Compound; Case; Method; Remark; Result
the aqueous cleavage of the Ga-P bond of Ga(OH)2(H2O)-PH2 (a cluster model of GaP) by acetic acid; 3 further explicit waters, etchant at 1 mol/L, a path on which the metal first binds the new group; ωB97M-V/C-PCM//B3LYP-D4; "this method missed its lab check; includes the metal's uptake of water; the metal may hold too few waters"; "relative Gibbs energy of the pre-reactive complex (25 °C, separated reactants as zero) -14.7 kJ mol⁻¹; Gibbs energy of activation Δ‡G for TS1 measured from the isolated reactants (formation of the Ga-O bond, 25 °C) 24.1 kJ mol⁻¹; free-energy difference at 25 °C (first intermediate, with the bond intact and a non-water entering group attached to the metal, minus separated reactants) -27.3 kJ mol⁻¹; ΔG‡(TS2, H transfer) measured from the separated reactants at 25 °C 45.4 kJ mol⁻¹; Gibbs free energy of the second intermediate (bond intact, new non-water ligand on the metal) relative to the separated reactants at 25 °C -9.4 kJ mol⁻¹; ΔG(separated reactants → product complex) at 25 °C -31.0 kJ mol⁻¹"
the second transition state in the aqueous oxidation of the In-P bond of InCl2(H2O)-PH2 (a cluster model of InP) by H2O2; "3 further explicit waters, etchant at 1 mol/L, multistep oxidation; at this point: In-O forms and H transfer"; B3LYP-D4/C-PCM; -; "indium–phosphorus separation along the bond to the leaving group 2.630 Å; modulus of the imaginary frequency ωi 277 cm^-1; incipient In–O bond length 2.926 Å; angle θ between the incipient bond and the bond to the leaving group (LG) 86 °"